Computed values

Q: What does r2SCAN+rVV10 give for a 2-atom Ta cluster on Mo(110), with half a layer of O in threefold hollows (2×1) (lowest form found, including any reaction with the surface) (remark: it reacts with the surface, and a lower structure may well be missing)?
A: The r_min(Ta-Ta) within the cluster is 3.03 Å, the shortest distance to a surface O atom is 1.89 Å, the total Bader charge of the cluster is 3.11 e, the m_s of the cluster (Hirshfeld, net) is 0.0 μ_B and the adhesion energy of the cluster to the support, without cluster relaxation energy (positive = attractive) is 14.28 eV.

Task: estimate the r2SCAN+rVV10 result for a 3-atom Ta cluster on bare NiAl(110) (lowest flat-lying form).
Answer: r_min(Ta-Ta) within the cluster 2.56 Å, shortest distance to a surface Ni atom 2.46 Å, total Bader charge of the cluster 0.12 e, m_s of the cluster (Hirshfeld, net) 1.0 μ_B and adhesion energy of the cluster to the support, without cluster relaxation energy (positive = attractive) 9.98 eV